compound; symmetry; functional; remark; energy relative to the Fmm2 order [meV/atom]
In3AlP2Sb2; Cm; HSE06; doubtful: it includes the strain energy of another functional's geometry; -24.15